Simulation summary

When praseodymium platinum silicide (PrPtSi) in P6$_3$/mmc is calculated with r2SCAN meta-GGA, the density of Pt d states at the Fermi level is 0.44 per eV per Pt atom.